crystal; space group; method; vibrational Helmholtz free energy at 50 K [meV per atom]; vibrational Helmholtz free energy at 100 K [meV per atom]; vibrational Helmholtz free energy at 200 K [meV per atom]; vibrational Helmholtz free energy at 298 K [meV per atom]; vibrational Helmholtz free energy at 600 K [meV per atom]; vibrational Helmholtz free energy at 1000 K [meV per atom]
hcp Sc; P63/mmc; r2SCAN; 31; 28; 11; -17; -147; -378